First-principles data

Crystal  Space group  Functional  Longitudinal acoustic velocity (polycrystalline average) [km/s]  v_t (polycrystal) [km/s]  Debye temperature Θ_D from the average sound velocity [K]
MgCdSnSeS2  Cm  DFT-PBEsol  4.608  2.440  292.9